First-principles data

| Crystal | Space group | System | Theory | Remark | Result | lab value |
|---|---|---|---|---|---|---|
| orthorhombic TaVWN₃ | Amm2, orthorhombic | +2.4% uniaxial strain along [001] | r2SCAN | - | density of states within about 0.2 eV of the Fermi energy 0.440 states/eV per atom; energy difference ΔE with respect to the unstrained lattice 10.06 meV per atom; σ (uniaxial, tension positive) 13.49 GPa | - |
| tetragonal BaCaNb₂O₆ | P4/mmm, tetragonal | - | r2SCAN | - | density of states within about 0.2 eV of the Fermi energy 0.236 states/eV per atom | - |
| orthorhombic BiSb₃SeTe₅ | Imm2, orthorhombic | +1.5% biaxial strain in the (001) plane, other dimensions held | PBEsol | - | density of states within about 0.2 eV of the Fermi energy 0.585 states/eV per atom; energy difference ΔE with respect to the unstrained lattice 4.837 meV per atom; average in-plane stress (σxx + σyy)/2 (tensile > 0) 1.637 GPa | - |
| tetragonal TiTaRu₂ | P4/mmm, tetragonal | on the lattice of TiWRu2 | PBEsol | - | density of states within about 0.2 eV of the Fermi energy 0.769 states/eV per atom; ⟨vF⟩ 4.191 10⁵ m/s | - |
| rock-salt CoO | Fm-3m | - | vdW-DF-cx | not the ground state | density of states within about 0.2 eV of the Fermi energy 2.045 states/eV per atom; ⟨vF⟩ 1.361 10⁵ m/s; spin polarization near the Fermi level -68.28 %; elastic stiffness coefficient c11 218.7 GPa; elastic stiffness coefficient c12 134.2 GPa; elastic stiffness coefficient c44 -43.72 GPa | C11 = 261.23 GPa (single crystal, 298 K), C12 = 144 GPa, C44 = 83 GPa (rock salt, single crystal) |
| monoclinic Ni₃PdSi₄ | Pm, monoclinic | +1.2% uniaxial strain along [010] | PBEsol | - | density of states within about 0.2 eV of the Fermi energy 0.277 states/eV per atom; energy difference ΔE with respect to the unstrained lattice 0.512 meV per atom; σ (uniaxial, tension positive) 1.419 GPa | - |
| Pd | Fm-3m | - | PBE | - | density of states within about 0.2 eV of the Fermi energy 2.257 states/eV per atom; ⟨vF⟩ 2.737 10⁵ m/s; Voigt–Reuss–Hill shear modulus 44.30 GPa; E_Hill 122.4 GPa; elastic stiffness coefficient c11 204.5 GPa; elastic stiffness coefficient c12 154.9 GPa | shear modulus = 48 GPa (polycrystal, 298 K), Young's modulus = 117 GPa (99.5% purity), C11 = 234.1 GPa (fcc, 0 K), C12 = 176 GPa (fcc, 298 K) |
| tetragonal Ca₂CuFeO₄ | P4/mmm, tetragonal | +3.6% biaxial strain in the (001) plane, other dimensions held | PBEsol | - | density of states within about 0.2 eV of the Fermi energy 0.386 states/eV per atom; spin polarization near the Fermi level -60.94 %; maximum atom-resolved spin moment 3.010 μB; energy difference ΔE with respect to the unstrained lattice 30.56 meV per atom; average in-plane stress (σxx + σyy)/2 (tensile > 0) 12.44 GPa | - |
| CoPtAl | P3m1 | - | PBEsol | - | density of states within about 0.2 eV of the Fermi energy 0.844 states/eV per atom; ⟨vF⟩ 3.203 10⁵ m/s; spin polarization near the Fermi level -22.63 %; maximum atom-resolved spin moment 0.574 μB | - |
| monoclinic Ag₃Zn₃SnGe | Pm, monoclinic | - | PBE | - | density of states within about 0.2 eV of the Fermi energy 0.283 states/eV per atom | - |
| V3Sb2 | R-3m | - | PBEsol | - | density of states within about 0.2 eV of the Fermi energy 0.867 states/eV per atom | - |
| tetragonal Ba₂SnNbO₆ | P4/mmm, tetragonal | - | r2SCAN | doubtful | density of states within about 0.2 eV of the Fermi energy 0.236 states/eV per atom | - |